DFT results

amorphous InGaZnO4 of low density (4.75 g/cm³), O atom (of a hydroxyl; neighbours Zn at 2.05 Å (which has 5 O), In at 2.21 Å (5 O), In at 2.37 Å (6 O); H at 0.981 Å; 0.98 Å from the defect) at interstitial H (charge +1; as a hydroxyl; nearest metals In at 2.6 Å, In at 2.6 Å, Zn at 2.8 Å, In at 2.8 Å and Zn at 3.0 Å)
functional: LAK on r2SCAN geometries
remark: such values missed their lab check; a learned potential made the glass
¹⁷O C_Q: -6.68 MHz
EFG asymmetry parameter η: 0.53